Relaxed structures from a DFT study of these cases:
- an O vacancy with added 2 H near the interface of amorphous HfO2 on amorphous SiO2 (model 2)
- an O vacancy near the interface of amorphous HfO2 on amorphous SiO2 (model 2)

They can include metastable forms and reference structures, such as a clean host or a free molecule. Learned potentials proposed many of the starting structures, and made any amorphous part.

A periodic cell (H2Hf40O149Si35, charge +4), relaxed in r2SCAN:
226
Lattice="11 0 0 0 11 0 0 0 24.807" pbc="T T T"
Hf 7.74 1.738 0.221
O 7.344 8.236 0.435
O 4.941 9.504 0.438
O 2.387 9.919 0.375
Hf 1.424 0.817 0.641
O 8.924 3.177 0.845
O 0.839 7.508 0.782
Hf 8.89 9.475 0.847
Hf 6.66 4.534 1.004
O 5.397 6.191 1.189
O 4.537 3.868 1.419
Hf 10.57 4.21 1.407
Hf 4.592 1.896 1.511
Hf 3.414 5.567 1.621
O 0.376 2.253 1.7
Hf 5.431 8.116 1.744
O 8.224 0.194 1.775
O 6.592 2.403 1.762
O 3.426 7.802 1.944
Hf 1.617 8.748 2.037
O 1.575 4.54 2.151
O 0.625 10.681 2.182
O 9.742 8.614 2.389
O 2.805 1.22 2.516
O 7.507 5.026 2.667
O 5.242 0.518 2.939
O 10.309 5.583 2.921
O 6.508 9.233 3.052
Hf 7.156 0.209 3.431
Hf 0.615 1.336 3.531
O 3.202 5.752 3.678
O 1.151 7.428 3.736
Hf 10.019 7.386 3.875
Hf 1.231 5.228 3.978
O 5.449 6.994 3.967
O 2.365 9.673 3.992
Hf 3.665 0.248 4.192
O 10.9 3.15 4.383
Hf 7.16 5.473 4.487
O 8.188 7.25 4.728
O 10.141 0.71 4.846
O 7.526 1.714 4.757
O 1.975 1.26 5.011
O 5.469 4.324 4.959
Hf 6.371 8.511 5.028
O 7.837 10.026 5.025
O 4.415 1.869 5.134
O 10.668 8.886 5.304
O 4.847 9.944 5.319
Hf 4.243 5.889 5.39
O 10.892 5.984 5.446
O 8.037 4.034 5.517
Hf 9.392 2.561 5.645
O 2.378 4.442 5.566
Hf 1.673 8.737 5.566
Hf 6.145 2.656 5.957
Hf 2.849 2.673 6.217
O 6.256 6.522 6.203
O 2.968 7.316 6.213
Hf 9.431 10.317 6.205
O 2.613 10.126 6.91
O 5.921 0.847 7.095
O 6.223 8.807 7.085
O 8.786 0.994 7.266
O 4.474 3.11 7.287
O 10.018 3.662 7.299
Hf 0.013 5.511 7.291
Hf 4.759 10.134 7.504
O 8.86 8.755 7.568
O 4.347 5.633 7.739
O 0.05 10.192 7.664
O 1.761 2.026 7.797
O 7.122 3.155 7.839
Hf 7.372 7.242 7.762
O 0.854 7.398 7.829
O 9.233 6.191 8.019
O 1.766 4.877 8.142
Hf 2.886 6.772 8.325
Hf 1.695 0.043 8.558
Hf 7.153 1.123 8.645
Hf 10.46 8.579 8.747
Hf 8.677 4.309 8.842
O 3.838 8.522 8.845
Hf 5.253 4.077 8.856
O 6.943 5.41 8.918
O 3.611 0.406 9.031
O 6.115 10.418 9.111
Hf 1.405 3.31 9.377
O 10.69 4.585 9.577
O 7.019 7.871 9.572
O 5.78 2.245 9.746
O 0.397 1.485 9.818
O 8.723 2.47 10.026
O 3.349 3.424 10.025
O 1.502 9.467 10.045
O 9.997 9.928 10.291
O 2.735 6.6 10.428
O 10.593 7.407 10.472
O 5.097 5.193 10.589
O 7.765 0.211 10.751
Hf 4.336 1.225 10.805
H 8.123 2.698 10.757
Hf 6.379 9.33 10.8
Hf 9.931 0.763 10.93
O 8.611 5.21 10.918
Hf 3.345 8.577 10.862
Hf 6.737 6.306 11.039
O 4.509 10.221 11.215
Hf 10.494 5.617 11.334
O 5.156 7.79 11.332
O 1.252 4.166 11.432
Hf 3.408 4.88 11.672
O 2.633 1.545 11.819
Hf 0.177 8.942 11.849
O 7.795 7.98 11.87
O 5.825 1.309 12.226
H 1.182 3.57 12.212
O 0.356 0.237 12.27
Si 7.219 0.599 12.282
O 8.62 1.405 12.711
O 2.111 8.998 12.671
O 0.223 7.054 12.816
O 4.632 3.947 12.93
O 6.475 5.796 12.903
O 7.073 10.081 12.883
Si 1.595 1.097 12.956
O 9.653 9.392 13.026
O 2.483 5.768 13.242
Si 8.161 8.826 13.196
O 7.34 3.469 13.437
O 0.926 2.466 13.565
Si 6.014 4.446 13.631
O 10.976 4.835 13.684
Si 1.074 6.128 13.894
O 2.281 0.205 14.094
Si 8.214 2.314 14.093
Si 2.361 9.591 14.22
Si 0.06 3.434 14.568
O 7.847 8.124 14.575
O 9.598 2.778 14.74
O 3.796 9.073 14.678
O 7.29 1.196 14.787
O 5.908 4.588 15.232
O 1.157 9.178 15.21
O 1.154 6.646 15.411
O 8.263 5.799 15.743
O 6.033 10.05 15.675
Si 6.25 0.617 15.923
O 4.787 1.328 15.922
O 0.773 3.846 15.919
Si 8.453 7.417 15.91
O 9.973 7.89 15.991
Si 4.753 9.092 15.989
Si 0.56 7.987 16.158
Si 7.06 4.858 16.344
O 5.25 7.597 16.292
O 2.702 2.551 16.912
O 7.659 3.448 16.875
O 7.644 7.875 17.232
O 6.944 0.969 17.337
Si 4.143 1.967 17.297
O 3.932 9.623 17.26
Si 1.426 3.422 17.358
O 6.377 5.605 17.589
Si 6.191 7.199 17.562
O 0.901 8.191 17.716
Si 6.833 2.493 17.917
O 5.28 2.978 17.864
O 0.204 2.69 18.141
O 1.977 4.595 18.341
O 3.934 0.901 18.484
Si 3.646 10.34 18.687
O 5.542 7.66 18.916
Si 0.864 9.104 19.088
O 2.119 10.091 19.055
O 10.584 10.1 19.169
O 7.424 2.484 19.394
O 9.626 4.412 19.508
Si 10.648 3.134 19.611
O 4.561 9.814 19.905
Si 2.133 4.512 19.977
O 8.225 0.011 20.129
O 9.832 1.964 20.341
Si 5.232 8.409 20.293
Si 8.259 1.585 20.44
O 3.581 3.953 20.428
O 0.879 8.229 20.449
Si 9.536 10.091 20.398
O 0.959 3.506 20.49
O 7.882 6.321 20.495
O 9.096 8.563 20.5
O 1.919 5.937 20.658
Si 9.113 5.293 20.777
O 6.591 8.636 21.115
O 4.308 7.439 21.182
Si 7.939 7.768 21.241
O 10.358 6.168 21.252
Si 0.792 6.874 21.33
O 6.019 4.078 21.549
Si 4.425 3.982 21.802
O 10.166 10.539 21.83
O 7.633 1.944 21.902
O 8.608 4.337 21.988
Si 7.289 3.487 22.345
O 4.202 2.508 22.515
O 4.02 5.314 22.663
Si 4.377 6.916 22.709
O 8.293 7.623 22.828
O 1.048 7.071 22.914
O 3.864 10.766 23.136
O 5.851 6.999 23.363
Si 10.151 10.734 23.412
O 3.534 8.072 23.528
Si 4.232 1.294 23.558
O 0.289 0.785 23.875
O 6.952 3.35 23.934
Si 7.323 7.1 24.007
O 8.697 0.2 24.067
Si 3.691 9.526 24.22
O 10.304 9.379 24.315
Si 1.072 6.413 24.397
O 5.547 1.244 24.551
O 10.986 5.213 24.621
O 7.777 5.743 24.694
O 2.536 5.797 24.725
O 3.145 1.698 24.751

A periodic cell (H2Hf40O149Si35, charge +4), relaxed in r2SCAN:
226
Lattice="11 0 0 0 11 0 0 0 24.807" pbc="T T T"
Hf 7.731 1.734 0.225
O 7.342 8.23 0.433
O 4.938 9.504 0.436
O 2.385 9.921 0.369
Hf 1.41 0.818 0.627
O 8.922 3.17 0.841
O 0.833 7.504 0.777
Hf 8.884 9.473 0.849
Hf 6.651 4.532 0.994
O 5.389 6.187 1.179
O 4.528 3.868 1.42
Hf 10.566 4.204 1.4
Hf 4.584 1.899 1.521
Hf 3.405 5.566 1.624
O 0.376 2.251 1.688
Hf 5.428 8.11 1.735
O 8.218 0.193 1.775
O 6.584 2.409 1.762
O 3.422 7.793 1.94
Hf 1.619 8.753 2.017
O 1.57 4.533 2.144
O 0.625 10.683 2.171
O 9.752 8.611 2.382
O 2.795 1.232 2.54
O 7.511 5.029 2.648
O 5.237 0.525 2.95
O 10.312 5.577 2.919
O 6.512 9.225 3.037
Hf 7.153 0.203 3.436
Hf 0.639 1.336 3.524
O 3.193 5.726 3.689
O 1.166 7.431 3.732
Hf 10.028 7.377 3.863
Hf 1.226 5.181 3.985
O 5.449 6.98 3.958
O 2.381 9.674 3.962
Hf 3.67 0.251 4.212
O 10.923 3.157 4.359
Hf 7.168 5.459 4.473
O 8.196 7.241 4.705
O 10.156 0.709 4.834
O 7.52 1.705 4.756
O 5.478 4.309 4.94
O 1.969 1.253 5.039
Hf 6.393 8.491 5.006
O 7.859 10.013 5.01
O 4.404 1.863 5.172
O 10.678 8.883 5.298
O 4.886 9.946 5.305
Hf 4.258 5.869 5.389
O 10.912 5.994 5.439
O 8.044 4.024 5.499
Hf 1.679 8.682 5.493
Hf 9.405 2.557 5.631
O 2.367 4.407 5.581
Hf 6.151 2.659 5.962
O 6.275 6.508 6.192
O 2.994 7.31 6.192
Hf 9.445 10.313 6.197
Hf 2.835 2.652 6.269
O 2.661 10.116 6.852
O 5.951 0.855 7.089
O 6.276 8.8 7.054
O 8.802 0.996 7.244
O 4.477 3.118 7.304
O 10.044 3.652 7.253
Hf 0.023 5.509 7.287
Hf 4.829 10.13 7.481
O 8.911 8.747 7.586
O 4.37 5.646 7.742
O 0.059 10.252 7.668
O 7.138 3.149 7.834
Hf 7.399 7.231 7.756
O 0.868 7.417 7.809
O 1.725 2.01 7.867
O 9.212 6.15 7.953
O 1.812 4.923 8.138
Hf 2.923 6.814 8.308
Hf 1.801 10.998 8.449
Hf 7.189 1.121 8.635
Hf 8.685 4.308 8.834
O 3.868 8.578 8.809
Hf 10.524 8.626 8.76
Hf 5.261 4.079 8.879
O 6.948 5.401 8.927
O 3.679 0.433 9.003
O 6.209 10.391 9.066
Hf 1.454 3.452 9.427
O 10.668 4.603 9.486
O 7.034 7.85 9.565
O 5.836 2.239 9.769
O 8.793 2.391 9.999
O 3.411 3.358 10.044
O 1.502 9.502 9.999
O 0.51 1.538 10.099
O 9.987 9.953 10.318
O 2.779 6.681 10.389
O 10.647 7.413 10.463
O 5.077 5.207 10.589
H 8.181 2.654 10.711
O 7.718 0.205 10.844
Hf 4.335 1.285 10.797
H 1.254 1.385 10.77
Hf 3.37 8.621 10.842
Hf 6.404 9.325 10.781
O 8.649 5.164 10.898
Hf 6.75 6.281 11.035
Hf 9.83 0.711 11.093
O 4.552 10.264 11.165
O 1.335 4.404 11.269
Hf 10.588 5.581 11.32
O 5.16 7.811 11.319
Hf 3.34 4.94 11.691
O 2.51 1.442 11.759
O 7.784 7.976 11.872
Hf 0.171 8.918 11.866
O 5.753 1.329 12.286
O 0.321 0.216 12.37
Si 7.133 0.594 12.375
O 2.12 8.992 12.642
O 8.562 1.404 12.757
O 0.196 7.056 12.838
O 4.569 3.952 12.94
O 6.452 5.781 12.894
O 7.014 10.059 12.931
Si 1.586 1.074 13.043
O 9.61 9.421 12.996
Si 8.129 8.821 13.202
O 2.516 5.884 13.263
O 7.274 3.46 13.486
Si 5.949 4.45 13.637
O 0.958 2.38 13.73
O 0.033 4.815 13.662
Si 1.078 6.131 13.903
O 2.373 0.161 14.092
Si 8.182 2.337 14.141
Si 2.383 9.547 14.206
Si 0.075 3.434 14.577
O 7.841 8.114 14.582
O 9.582 2.818 14.727
O 3.796 8.989 14.68
O 7.266 1.173 14.792
O 5.852 4.636 15.238
O 1.147 9.159 15.17
O 1.139 6.633 15.427
O 8.247 5.788 15.739
O 6.004 10.032 15.684
Si 6.218 0.599 15.931
O 4.765 1.324 15.915
Si 8.449 7.404 15.914
O 0.727 3.888 15.953
O 9.964 7.89 15.987
Si 4.74 9.053 15.998
Si 0.552 7.984 16.15
Si 7.032 4.857 16.33
O 5.257 7.569 16.316
O 7.614 3.42 16.819
O 2.681 2.566 16.899
O 7.651 7.86 17.244
O 6.914 0.954 17.342
Si 4.115 1.968 17.285
O 3.903 9.595 17.255
Si 1.406 3.434 17.363
O 6.394 5.585 17.611
Si 6.203 7.179 17.584
O 0.896 8.208 17.704
Si 6.809 2.486 17.901
O 5.256 2.971 17.862
O 0.202 2.681 18.156
O 1.966 4.596 18.355
O 3.905 0.891 18.462
Si 3.632 10.33 18.678
O 5.548 7.645 18.932
Si 0.852 9.105 19.086
O 2.111 10.086 19.07
O 10.574 10.104 19.164
O 7.425 2.495 19.368
O 9.622 4.413 19.509
Si 10.642 3.132 19.62
O 4.564 9.815 19.889
Si 2.122 4.509 19.988
O 8.211 0.015 20.11
O 9.819 1.965 20.347
Si 5.228 8.412 20.296
Si 8.245 1.589 20.423
O 3.57 3.949 20.436
O 0.862 8.223 20.441
Si 9.519 10.093 20.387
O 0.947 3.506 20.505
O 7.872 6.319 20.497
O 9.08 8.564 20.485
O 1.912 5.935 20.669
Si 9.104 5.291 20.777
O 6.584 8.641 21.123
O 4.296 7.45 21.184
Si 7.931 7.769 21.238
O 10.346 6.168 21.258
Si 0.781 6.873 21.33
O 6.01 4.084 21.55
Si 4.417 3.986 21.808
O 10.143 10.534 21.824
O 7.607 1.942 21.881
O 8.6 4.33 21.985
Si 7.279 3.482 22.34
O 4.198 2.514 22.527
O 4.014 5.319 22.664
Si 4.37 6.921 22.708
O 8.29 7.627 22.824
O 1.039 7.074 22.914
O 3.861 10.77 23.135
O 5.845 7.009 23.36
Si 10.135 10.731 23.405
O 3.525 8.074 23.53
Si 4.228 1.297 23.566
O 0.277 0.781 23.862
O 6.947 3.34 23.93
Si 7.319 7.1 24
O 8.684 0.198 24.064
Si 3.691 9.528 24.216
O 10.295 9.38 24.313
Si 1.066 6.409 24.393
O 5.54 1.242 24.561
O 10.98 5.21 24.616
O 7.767 5.737 24.678
O 2.53 5.793 24.724
O 3.138 1.695 24.759

A periodic cell (H2Hf40O149Si35, charge +4), relaxed in r2SCAN:
226
Lattice="11 0 0 0 11 0 0 0 24.807" pbc="T T T"
Hf 7.718 1.722 0.238
O 7.349 8.222 0.421
O 4.931 9.49 0.405
O 2.377 9.913 0.369
Hf 1.395 0.804 0.617
O 8.908 3.159 0.848
O 0.813 7.497 0.802
Hf 8.884 9.463 0.855
Hf 6.629 4.527 0.975
O 5.367 6.181 1.16
O 4.507 3.866 1.411
Hf 10.553 4.19 1.406
Hf 4.564 1.897 1.525
Hf 3.385 5.562 1.625
O 0.364 2.238 1.676
Hf 5.416 8.104 1.706
O 8.19 0.174 1.773
O 6.56 2.413 1.758
O 3.417 7.788 1.942
Hf 1.613 8.746 2.031
O 1.555 4.522 2.146
O 0.616 10.667 2.164
O 9.727 8.597 2.398
O 2.776 1.224 2.547
O 7.498 5.043 2.617
O 5.214 0.502 2.934
O 10.296 5.554 2.933
O 6.48 9.189 3.037
Hf 7.125 0.17 3.433
Hf 0.641 1.33 3.515
O 3.177 5.705 3.694
O 1.155 7.411 3.736
Hf 10.015 7.355 3.871
Hf 1.21 5.152 3.996
O 5.434 6.938 3.981
O 2.372 9.649 3.972
Hf 3.658 0.228 4.212
O 10.942 3.144 4.361
Hf 7.149 5.426 4.455
O 7.485 1.682 4.722
O 8.179 7.21 4.71
O 10.139 0.689 4.783
O 5.461 4.272 4.916
O 1.956 1.219 5.046
Hf 6.379 8.451 5.01
O 7.839 9.977 4.997
O 4.385 1.841 5.17
O 10.674 8.862 5.297
O 4.888 9.936 5.302
Hf 4.243 5.825 5.396
O 8.03 3.986 5.469
O 10.908 5.982 5.453
Hf 1.671 8.65 5.503
Hf 9.389 2.529 5.623
O 2.369 4.391 5.595
Hf 6.14 2.627 5.952
O 6.28 6.428 6.206
O 2.994 7.286 6.206
Hf 9.432 10.307 6.153
Hf 2.823 2.626 6.266
O 2.652 10.093 6.87
O 5.939 0.84 7.082
O 8.775 0.998 7.126
O 6.225 8.725 7.057
O 10.026 3.646 7.239
O 4.457 3.118 7.302
Hf 10.989 5.49 7.303
O 8.864 8.729 7.541
Hf 4.843 10.118 7.473
O 0.03 10.244 7.673
O 7.106 3.139 7.816
O 4.366 5.644 7.785
Hf 7.395 7.155 7.755
O 0.851 7.434 7.801
O 1.709 1.993 7.87
O 9.221 6.137 8.011
O 1.793 4.932 8.169
Hf 2.906 6.81 8.319
Hf 1.787 10.981 8.462
Hf 7.21 1.139 8.639
Hf 10.455 8.612 8.711
O 3.852 8.577 8.839
Hf 5.27 4.067 8.877
Hf 8.7 4.171 8.907
O 3.653 0.419 9.038
O 6.977 5.342 8.97
O 6.236 10.367 9.038
Hf 1.469 3.427 9.434
O 10.672 4.534 9.518
O 7.052 7.815 9.565
O 8.907 2.212 9.694
O 5.818 2.212 9.756
O 3.415 3.332 10.075
O 1.497 9.495 10.056
O 0.612 1.482 10.153
O 9.999 10.013 10.3
O 2.78 6.687 10.417
O 10.626 7.392 10.423
O 5.09 5.2 10.598
O 7.673 0.225 10.812
Hf 4.345 1.286 10.799
Hf 6.441 9.317 10.759
Hf 9.713 0.867 10.913
H 1.329 1.345 10.851
O 8.673 5.134 10.943
Hf 3.408 8.621 10.854
Hf 6.776 6.263 11.038
O 4.595 10.263 11.17
O 1.347 4.38 11.292
Hf 10.596 5.557 11.317
O 5.198 7.811 11.328
Hf 3.355 4.94 11.693
Hf 0.184 8.872 11.746
O 2.529 1.433 11.85
O 7.869 8 11.859
O 5.741 1.345 12.311
Si 7.13 0.624 12.351
O 0.227 0.475 12.595
O 2.074 9.067 12.647
O 8.568 1.431 12.709
O 0.219 7.066 12.797
O 6.455 5.807 12.906
O 7.073 10.085 12.912
O 4.58 3.961 12.952
O 9.7 9.493 12.993
Si 1.691 1.223 13.195
Si 8.205 8.867 13.18
H 10.669 0.074 13.298
O 2.54 5.911 13.255
O 7.301 3.502 13.516
Si 5.957 4.473 13.645
O 0.042 4.861 13.696
O 1.161 2.533 13.919
Si 1.104 6.171 13.886
Si 8.21 2.357 14.107
O 2.358 0.187 14.194
Si 2.353 9.563 14.22
Si 0.099 3.515 14.649
O 7.923 8.168 14.565
O 9.649 2.782 14.666
O 3.767 8.986 14.665
O 7.301 1.19 14.769
O 5.841 4.655 15.244
O 1.116 9.201 15.195
O 1.182 6.682 15.405
O 5.978 10.072 15.626
O 8.238 5.812 15.718
Si 6.217 0.634 15.889
O 4.773 1.384 15.877
Si 8.462 7.423 15.908
O 9.985 7.868 16.032
Si 4.734 9.076 15.969
O 0.64 3.99 16.062
Si 0.569 7.996 16.17
Si 7.032 4.876 16.322
O 5.264 7.597 16.285
O 7.625 3.441 16.806
O 2.695 2.664 16.863
O 7.646 7.891 17.222
O 3.905 9.623 17.228
O 6.909 0.968 17.308
Si 4.114 2.018 17.252
Si 1.41 3.478 17.407
O 6.4 5.612 17.601
Si 6.2 7.205 17.561
O 0.933 8.208 17.718
Si 6.821 2.496 17.883
O 5.269 2.988 17.857
O 0.259 2.652 18.205
O 3.862 0.926 18.406
O 1.958 4.629 18.411
Si 3.644 10.36 18.654
O 5.53 7.667 18.903
Si 0.877 9.104 19.102
O 2.141 10.078 19.09
O 10.6 10.104 19.166
O 7.451 2.489 19.342
O 9.643 4.395 19.511
Si 10.664 3.117 19.652
O 4.611 9.866 19.848
Si 2.122 4.519 20.041
O 8.223 0.006 20.079
Si 5.237 8.444 20.269
Si 8.253 1.577 20.408
O 9.829 1.95 20.363
O 9.089 8.55 20.45
Si 9.525 10.081 20.373
O 3.576 3.953 20.454
O 7.877 6.304 20.482
O 0.872 8.221 20.455
O 0.951 3.509 20.555
O 1.923 5.938 20.738
Si 9.11 5.278 20.771
O 6.601 8.644 21.086
O 10.345 6.166 21.25
O 4.292 7.498 21.163
Si 7.94 7.76 21.212
Si 0.771 6.881 21.358
O 6.019 4.083 21.55
Si 4.429 3.997 21.821
O 10.125 10.512 21.822
O 7.597 1.927 21.856
O 8.608 4.312 21.976
Si 7.285 3.465 22.333
O 4.198 2.532 22.548
O 4.035 5.347 22.658
Si 4.365 6.953 22.684
O 8.292 7.625 22.8
O 0.993 7.095 22.942
O 3.84 10.779 23.127
O 5.834 7.073 23.341
Si 10.123 10.723 23.402
O 3.491 8.08 23.506
Si 4.214 1.301 23.572
O 0.271 0.772 23.845
O 6.949 3.314 23.919
Si 7.311 7.108 23.975
O 8.677 0.196 24.062
Si 3.671 9.529 24.201
O 10.29 9.376 24.314
Si 1.041 6.409 24.411
O 5.521 1.232 24.57
O 10.953 5.21 24.627
O 7.725 5.724 24.63
O 2.506 5.791 24.724
O 3.12 1.694 24.763

A periodic cell (H2Hf40O149Si35, charge +3, net moment 1 μB), relaxed in r2SCAN:
226
Lattice="11 0 0 0 11 0 0 0 24.807" pbc="T T T"
O 3.089 1.741 0
O 2.436 5.998 0.031
Hf 7.66 1.801 0.194
O 4.906 9.536 0.165
O 2.354 9.907 0.318
O 7.307 8.254 0.354
Hf 1.379 0.747 0.594
O 0.614 7.707 0.725
Hf 8.915 9.307 0.964
O 8.663 3.352 1.053
Hf 6.719 4.581 1.219
O 5.358 6.224 1.284
Hf 10.521 4.173 1.432
O 8.155 0.064 1.538
O 4.598 3.861 1.517
Hf 5.359 8.216 1.497
Hf 4.497 1.871 1.575
O 0.249 2.184 1.601
Hf 3.394 5.558 1.657
O 6.537 2.133 1.957
O 3.416 7.863 1.976
O 1.545 4.474 2.122
Hf 1.553 8.703 2.141
O 0.573 10.598 2.135
O 2.689 1.21 2.548
O 9.55 8.448 2.563
O 5.027 0.308 2.847
O 7.36 5.243 2.909
O 6.423 9.145 2.9
O 10.213 5.442 2.985
Hf 7.014 0.3 3.191
Hf 0.675 1.347 3.475
O 0.998 7.273 3.545
O 3.138 5.716 3.67
Hf 1.152 5.119 3.976
Hf 9.97 7.251 4.039
O 2.208 9.628 4.137
Hf 3.563 0.163 4.272
O 0.003 3.15 4.282
O 7.478 1.595 4.595
O 5.51 6.873 4.614
O 10.211 0.688 4.708
Hf 7.09 5.429 4.822
O 7.904 10.044 4.805
Hf 6.408 8.655 4.908
O 1.967 1.307 5.045
O 4.431 1.808 5.09
O 5.418 4.305 5.108
O 8.123 7.22 5.223
O 8.065 3.814 5.346
O 10.638 8.784 5.294
O 4.921 9.979 5.27
Hf 4.018 5.805 5.466
O 10.935 5.951 5.501
Hf 9.479 2.493 5.575
O 2.329 4.409 5.633
Hf 6.191 2.507 5.892
Hf 1.601 8.873 5.919
Hf 9.443 10.315 6.071
O 2.929 7.38 6.211
Hf 2.936 2.652 6.281
O 2.804 10.285 6.838
O 6.149 8.523 6.922
O 6.001 0.765 7.032
O 8.917 1.044 7.021
O 10.142 3.737 7.145
O 6.885 5.554 7.155
O 4.597 3.109 7.301
Hf 0.087 5.58 7.402
O 0.33 10.048 7.446
Hf 4.844 10.079 7.475
O 4.339 5.68 7.598
Hf 7.621 7.322 7.649
O 8.864 9.084 7.635
O 7.245 3.029 7.69
O 1.855 2.083 7.836
O 1.02 7.497 7.82
O 9.538 6.625 8.111
O 1.766 4.947 8.36
Hf 2.944 6.802 8.414
Hf 1.793 0.068 8.599
Hf 5.649 4.31 8.556
Hf 7.198 1.093 8.679
Hf 10.486 8.58 8.749
Hf 8.834 3.866 8.76
O 3.904 8.56 8.824
O 6.304 10.25 8.929
O 3.717 0.406 9.014
Hf 1.394 3.245 9.523
O 7.028 7.64 9.479
O 8.875 2.127 9.624
O 5.85 2.263 9.617
O 0.546 1.32 9.715
O 10.564 4.587 9.659
O 7.46 4.894 9.691
O 1.606 9.492 10.036
O 3.288 3.289 10.207
O 10.101 9.956 10.248
O 5.09 5.275 10.289
O 2.781 6.708 10.473
O 10.652 7.436 10.51
O 7.732 0.15 10.715
Hf 6.462 9.265 10.673
Hf 4.378 1.37 10.775
Hf 9.946 0.904 10.872
Hf 3.43 8.686 10.892
Hf 6.774 6.258 11.098
O 4.692 10.267 11.105
O 5.209 7.788 11.291
O 1.392 4.369 11.467
Hf 10.672 5.688 11.452
Hf 3.541 4.922 11.581
O 2.672 1.359 11.835
O 7.8 7.995 11.799
Hf 0.247 9.04 11.822
O 8.77 5.46 11.974
Si 7.203 0.582 12.219
O 5.843 1.355 12.215
H 1.285 3.711 12.191
O 0.351 0.219 12.305
O 8.577 1.408 12.67
H 8.454 4.838 12.662
O 2.202 9.112 12.656
O 4.622 3.722 12.784
O 0.506 7.095 12.812
O 6.121 5.756 12.879
O 7.099 10.084 12.876
Si 1.588 1.08 12.97
O 9.69 9.308 13.009
Si 8.176 8.829 13.138
O 2.736 5.758 13.279
O 7.366 3.576 13.421
O 1.035 2.501 13.583
Si 5.881 4.337 13.589
O 0.165 4.897 13.719
Si 1.324 6.145 13.899
Si 8.223 2.347 14.012
O 2.228 0.244 14.193
Si 2.36 9.638 14.233
Si 0.121 3.455 14.534
O 7.848 8.096 14.505
O 9.62 2.852 14.608
O 3.795 9.109 14.688
O 7.271 1.304 14.788
O 5.761 4.468 15.192
O 1.139 9.151 15.18
O 1.371 6.643 15.431
O 8.135 5.731 15.574
O 6.045 10.092 15.645
Si 8.471 7.32 15.783
O 10.033 7.646 15.834
Si 6.238 0.663 15.889
O 4.753 1.335 15.924
O 0.71 3.807 15.967
Si 4.776 9.124 15.967
Si 0.592 7.922 16.105
Si 6.95 4.822 16.248
O 5.308 7.637 16.244
O 7.599 3.448 16.804
O 2.656 2.529 16.972
O 7.742 7.793 17.15
O 6.913 0.979 17.323
Si 4.109 1.949 17.309
O 3.952 9.602 17.26
Si 1.366 3.391 17.394
O 6.324 5.605 17.504
Si 6.255 7.209 17.493
O 0.81 8.176 17.683
Si 6.799 2.51 17.87
O 5.239 2.975 17.869
O 0.164 2.647 18.204
O 1.894 4.589 18.366
O 3.927 0.87 18.495
Si 3.605 10.311 18.673
O 5.673 7.737 18.856
Si 0.792 9.102 19.043
O 2.06 10.077 18.985
O 10.513 10.103 19.116
O 7.436 2.554 19.319
O 9.593 4.428 19.494
Si 10.592 3.137 19.651
O 4.462 9.744 19.918
Si 2.054 4.536 19.998
O 8.166 0.056 20.094
Si 5.236 8.38 20.248
Si 8.166 1.633 20.417
O 9.745 2.015 20.423
O 3.509 3.997 20.448
O 7.837 6.349 20.418
O 0.807 8.246 20.422
Si 9.483 10.139 20.363
O 0.892 3.528 20.538
O 9.045 8.613 20.528
Si 9.045 5.305 20.747
O 1.84 5.966 20.674
O 4.372 7.303 21.078
O 6.546 8.652 21.14
O 10.277 6.189 21.244
Si 7.894 7.77 21.214
Si 0.706 6.906 21.332
O 5.916 4.224 21.606
O 7.385 2.005 21.786
Si 4.327 4.06 21.835
O 10.156 10.613 21.754
O 8.511 4.356 21.955
Si 7.178 3.528 22.336
O 4.127 2.603 22.566
O 3.86 5.364 22.707
Si 4.3 6.94 22.65
O 8.217 7.508 22.79
O 0.932 7.103 22.923
O 3.741 10.895 23.062
Si 10.13 0.003 23.303
O 3.423 8.167 23.302
O 5.722 7.023 23.436
Si 4.157 1.376 23.584
O 0.475 0.8 23.704
O 8.865 0.909 23.768
O 6.901 3.379 23.936
Si 7.239 7.072 23.984
Si 3.575 9.589 24.062
O 10.038 9.676 24.254
Si 0.947 6.528 24.446
O 5.477 1.298 24.578
O 10.907 5.288 24.699
O 7.679 5.759 24.765
